Simulation summary

| Crystal | System | Method | Remark | Result |
|---|---|---|---|---|
| hexagonal La2O3 | F–Ge complex (F_O–Ge_La), charge +1, spin 1/2, on the O site with 6 La at a mean 2.73 Å, about Cs symmetry, nucleus: La with 6 O at 2.33 to 2.69 Å and 1 F at 2.69 Å, 3.97 Å from the atom with the most spin, mean of 2 alike | r2SCAN on HSE06 geometries | this charge is never the stable one; the isotropic part lacks core polarization | isotropic hyperfine constant a_iso of ¹³⁹La 15.4 MHz; anisotropic ¹³⁹La hyperfine coupling constant b (A∥ = a + 2b) 1.79 MHz |
| Sb on a Si site at the Si-terminated CoSi2(111)/bcc Ta(110) coincidence interface | Si site, d = 2.5 Å from interface, 1.22 nm²/solute atom, surface cells 5:8, twist θ = 24.7°, ε(Ta) = 0.5% and -1.5% | DFT-r2SCAN | not checked against measurements; an idealized interface, with no sites tried inside the Ta | solute segregation energy, referenced to a substitutional site in bulk CoSi2 (negative values favour segregation) 0.12 eV |